- MgZnO2, Pmc2₁ phase, with 12.5% of Zn replaced by W (2.6 × 10^21 cm^-3), ordered alloy, periodic array of neutral dopants, at the undoped r2SCAN lattice, site symmetry m, no spin-orbit coupling: r²SCAN (remark: not checked against measurements; the host is distorted throughout the cell; another form is close in energy, and other methods may prefer it; the valence band edge is ill-defined) Ē_d,maj − E_V of the lowest W d level in the CB 4.27 eV, lower edge of the lowest majority-spin W d band in the conduction band relative to the VBM 4.02 eV, top of the lowest W d level for majority spin inside the conduction band, VBM-referenced 4.53 eV, occupancy of the lowest majority-spin W d level in the conduction band 0.0 %, fraction on W of the lowest W d level in the majority-spin conduction band 57 %